When CoNiZn₂ [No. 123] is calculated with r²SCAN, the saturation magnetization is 0.37 T and the spin polarisation P(E_F) is -13 %. When Ca6Zn2N [P21/c] is calculated with r²SCAN, the saturation magnetization is 0.021 T and the spin polarisation P(E_F) is 14 %. When Y₄ZrAl₅ [No. 123] is calculated with r²SCAN, the saturation magnetization is 0.034 T and the spin polarisation P(E_F) is -28 %. We ran r²SCAN on V₅Fe₆Sn [No. 71] and found that its saturation magnetization is 0.44 T and its spin polarisation P(E_F) is -14 %.